First-principles data

formula  symmetry  case  method  strain perpendicular to the (0001) plane [%]
dolomite-type SrB2SnO6  -  (0001) plane strained biaxially by +3%  GGA-PBE  -3.379
delta-WN  P-6m2  +1.2% biaxial strain in the (0001) plane  GGA-PBE  -0.910
ordered In0.5Ga0.5S  R3m  (0001) plane strained biaxially by -2%  PBE+D3(BJ)  1.163
Ga1 In3 O8 Zn2  R-3m  (0001) plane strained biaxially by -2.4%  r²SCAN  1.901